First-principles data

At the r2SCAN+SOC level, ScFe6Si6 [P6/mmm, hexagonal] shows a Fe orbital magnetic moment (spin quantization axis along c) of 0.043 Bohr magnetons and a Fe orbital moment for magnetization along the a axis of 0.044 Bohr magnetons.
At the DFT-r2SCAN level, Ti5Pd5Pt2 [C2/m, monoclinic] shows a principal EFG component Vzz at the Pt site of 7.33 ×10²¹ V/m² and a (Vxx − Vyy)/Vzz at the Pt site of 0.90.
According to r2SCAN+SOC, mobile holes (h⁺) in zinc sulphide [P3m1, trigonal] has a Seebeck coefficient S at T = 600 K and doping concentration 1e+18 cm⁻³ of 671 μV/K, a Seebeck coefficient S at T = 600 K and doping concentration 1e+19 cm⁻³ of 474 μV/K and a Seebeck coefficient S at T = 600 K and doping concentration 1e+20 cm⁻³ of 281 μV/K.
At the r2SCAN+rVV10 level, C26H22Cl2IrN6 [P-1, triclinic] shows a minimum nitrogen–hydrogen bond distance d_min of 1.02 Å, a minimum carbon–hydrogen bond distance d_min of 1.08 Å, a closest N–N contact distance of 1.30 Å, a minimum carbon–nitrogen bond distance d_min of 1.31 Å, a closest C–C contact distance of 1.38 Å and a minimum iridium–nitrogen bond distance d_min of 2.00 Å.
According to DFT-r2SCAN, NiIrAu [P4/nmm, tetragonal] has a principal EFG component Vzz at the Ir site of 0.90 ×10²¹ V/m² and a (Vxx − Vyy)/Vzz at the Ir site of 0.00.
According to HSE06+SOC, electrons in Zn3BeTe4 [I-42m] has a peak relaxation-time-normalized power factor at 300 K of 22 ×10¹⁰ W/(m K² s), a peak relaxation-time-normalized power factor at 600 K of 76 ×10¹⁰ W/(m K² s) and a peak relaxation-time-normalized power factor at 900 K of 130 ×10¹⁰ W/(m K² s).
According to DFT-r2SCAN, Au-197 Mossbauer data on Pd5AuAl6 [Cmmm, orthorhombic] has a quadrupolar splitting for Au of -0.12 mm/s.
According to DFT-r2SCAN, Ir-193 Mossbauer data on Ba3Ir2Ga3 [Cmcm, orthorhombic] has a quadrupolar splitting for Ir of -1.88 mm/s, a principal EFG component Vzz at the Ir site of -11.6 ×10²¹ V/m² and a (Vxx − Vyy)/Vzz at the Ir site of 0.53.
At the DFT-r2SCAN level, SrIr4Ga2Ge4 [I-42m] shows a principal EFG component Vzz at the Ir site of -14.9 ×10²¹ V/m² and a (Vxx − Vyy)/Vzz at the Ir site of 0.25.
At the r2SCAN+U level, CaCoP4O12 [C2/c, monoclinic] (evaluated at temperature T = 300 K) shows a lattice thermal conductivity of 2.0 W/m·K, a lattice thermal conductivity κl in the absence of isotopic disorder of 2.0 W/m·K, a lattice thermal conductivity κL for 100 nm grains of 1.7 W/m·K, a thermal diffusivity of the lattice of 1.0 mm²/s and a heat-capacity-weighted anharmonic phonon linewidth as a percentage of frequency of 2.2.
According to DFT-HSE06, CaAg3Rh4O12 [Im-3, cubic] has a calculated bandgap energy of 0.27 eV.
At the r2SCAN with HSE06 band edges level, the In(i) defect in Ra2In2O5 [Ima2, orthorhombic] (growth conditions most conducive to defect formation) (remark: further charges may be stable) shows a formation energy (EF = Eg/2) of 0.29 eV.
According to DFT-r2SCAN, Nb2VFe [P4/mmm] has an avg. spin mag. moment per V (own + induced) of 0.72 Bohr magnetons and an avg. spin mag. moment per Fe (own + induced) of 1.61 Bohr magnetons.
At the r2SCAN+SOC level, CsSnPS4 [Pnma, orthorhombic] shows a Seebeck coefficient at zero doping and 900 K with 1/τ(E) ∝ DOS(E) of -9 μV/K.
According to r2SCAN+SOC, ZrMnGe [Pnma] has a magnetocrystalline anisotropy constant of 0.0052 MJ/m³ and a magnetic anisotropy ΔE of 0.0017 meV per magnetic atom.
At the DFT-r2SCAN level, Ti4Rh2In5 [P2/m, monoclinic] shows an elastic modulus c25 of 7.5 GPa.
At the DFT-r2SCAN level, Au-197 Mossbauer data on Ba8AgAu2N [Cmmm, orthorhombic] shows a quadrupolar splitting for Au of 0.27 mm/s, a principal EFG component Vzz at the Au site of 2.58 ×10²¹ V/m² and a (Vxx − Vyy)/Vzz at the Au site of 0.11.
According to r2SCAN with HSE06 band edges, the N(i) defect in chalcopyrite zinc tin nitride (remark: further charges may be stable) has a (+1/+2) charge transition level below the CBM of 0.35 eV.
According to DFT-r2SCAN, PtZnGa [P42/mmc, tetragonal] has a principal EFG component Vzz at the Pt site of 6.37 ×10²¹ V/m² and a (Vxx − Vyy)/Vzz at the Pt site of 0.09.
At the DFT-r2SCAN level, CaPdPtAl2 [P4/nmm, tetragonal] shows a principal EFG component Vzz at the Pt site of -3.02 ×10²¹ V/m² and a (Vxx − Vyy)/Vzz at the Pt site of 0.00.
At the DFT-r2SCAN level, the 197Au Mössbauer spectrum of Sc2AuSe [R-3m] shows a quadrupolar splitting for Au of -4.22 mm/s, a principal EFG component Vzz at the Au site of -39.8 ×10²¹ V/m² and a (Vxx − Vyy)/Vzz at the Au site of 0.00.
According to DFT-HSE06, the Fe(Zr) defect in amorphous O0.6667Zr0.3333 (site-to-site average) (remark: this method failed its lab check; a learned potential made the glass; only 3 of 6 sites gave a value) has an effective electron–electron correlation energy U (charge state -2) of 1.78 eV.
According to r2SCAN+SOC, Cr3SnN [P-4m2] has a magnetocrystalline anisotropy constant of 0.38 MJ/m³ and a magnetic anisotropy ΔE of 0.055 meV per magnetic atom.
At the r2SCAN+rVV10 level, BaHgGeSe4 [Ama2] shows a principal EFG component Vzz at the Hg site of -23.4 ×10²¹ V/m² and a (Vxx − Vyy)/Vzz at the Hg site of 0.59.
According to DFT-r2SCAN, Ti2IrPdGa2 [P-6m2] has a modulus of the iridium nuclear quadrupole coupling e²Qq/h of 608 MHz and a highest Ir NQR frequency of 304 MHz.
At the HSE06+SOC level, the Zn0.375Cd0.625S0.1875Se0.8125/GaAs0.0625P0.3125Sb0.625 heterojunction on a (110) InP substrate (remark: this method failed a lab check: barrier for electrons) shows a conduction band offset (second layer relative to the first layer) of 0.537 eV.
At the r2SCAN+SOC level, LaFeCuC [P4/nmm, tetragonal] shows a magnetocrystalline anisotropy constant of 0.23 MJ/m³ and a magnetic anisotropy ΔE of 0.087 meV per magnetic atom.
According to r2SCAN with HSE06 band edges, the La(Ba) defect in BaSbO2Cl [Cmcm, orthorhombic] (growth conditions most conducive to defect formation) (remark: further charges may be stable) has a defect formation energy of the +1 charge state for EF at the valence band edge of -1.32 eV.
According to r2SCAN with HSE06 band edges, the Zr(La) defect in low-temperature La2WO6 (4a site (0.07, 0.08, 0.92), most favorable growth conditions for the defect) (remark: further charges may be stable) has a formation energy (EF = Eg/2) of -0.37 eV.
According to r2SCAN with HSE06 band edges, Ba on Ca's site in Ba2CaTeO6 [Fm-3m] (remark: further charges may be stable) has a full width at half maximum of the emission band at 300 K for electron capture at charge +1 of 0.77 eV.
At the DFT-r2SCAN level, Au-197 Mossbauer data on Pd8AuP2 [C2/m, monoclinic] shows a quadrupolar splitting for Au of -0.22 mm/s, a principal EFG component Vzz at the Au site of -2.06 ×10²¹ V/m² and a (Vxx − Vyy)/Vzz at the Au site of 0.34.
According to r2SCAN+rVV10, monolayer MoSSe (Se side down) on Ga(010) has a change in E_vac after adding the 2D layer of 0.785 eV.